Calculated properties

Crystal  Symmetry  Method  Remark  Formation energy [eV atom⁻¹]
SrMgAl₃Si (strontium magnesium aluminum silicide)  #156  DFT-PBEsol  -  -0.18
ordered ScHf₀.₅Zr₁.₅Al₃  #44  DFT-HSE06  doubtful: it includes the strain energy of another functional's geometry  -0.46
Ga5N2PAs2  R3m  PET-OMat-S (machine-learned potential)  -  -0.14
Ir-Rh-In compound Ir₃RhIn₄  #139  DFT-PBEsol  -  -0.13
Sc2GaAlN4  C2/m  r²SCAN+SOC  doubtful: it includes the strain energy of another functional's geometry  -1.44
Ga-Sn-Bi compound Ga₂Sn₂Bi  #139  MACE-MPA-0 (machine-learned potential)  -  0.05
Fe-Pd-Pt compound FePd₃Pt  #8  DFT-PBEsol  -  -0.08
Hf₂SnS₆ (hafnium tin sulfide)  #162  PET-OMat-S+D3(BJ) (machine-learned potential)  -  -1.26
ordered InAs₀.₂Sb₀.₈  #8  DFT-r2SCAN  -  -0.26
La-Pd-Ga-Al compound LaPdGaAl  #160  DFT-PBEsol  -  -0.72
LiOsF6  R-3  r²SCAN+rVV10  doubtful: it relaxed to a cell whose proportions differ from the given one's by over 8%  -2.38
SnHgSe₂ (tin mercury selenide)  #160  r²SCAN+D3(BJ)  -  -0.20
CuZn2Al  I4/mmm  DFT-r2SCAN  -  -0.03
Sc₂Y₂CSb₂  #139  DFT-r2SCAN  -  -1.13
ordered Ta₁.₅Nb₀.₅IrAl₃  #156  PET-OMat-S (machine-learned potential)  -  -0.57
Ca-Pd-In compound Ca₂PdIn₈  #123  PET-MAD-S 1.6 (machine-learned potential)  -  -0.44
ordered Ag₆Si₀.₅Ge₀.₅SO₈  #119  N12  doubtful: it includes the strain energy of another functional's geometry  -0.85
Pb₆PtNiSrBa  #38  PET-OMat-S (machine-learned potential)  -  -0.33
TiTaSn  I4/mmm  DFT-PBEsol  -  -0.25
Ba-Zn-Hg-In compound Ba₆Zn₂HgIn₃  #71  DFT-HSE06  -  -0.37
NaCuP6O16  C2/m  DFT-PBEsol  -  -1.99
Hf₂ZrTaSi₂ (hafnium zirconium tantalum silicide)  #42  OFR2  doubtful: it includes the strain energy of another functional's geometry  -0.70
BaH₂TeO₂F₄  #31  DFT-r2SCAN  -  -2.27
ordered In₀.₂₅Al₀.₇₅P₀.₇₅Sb₀.₂₅  #160  DFT-HSE06  -  -0.46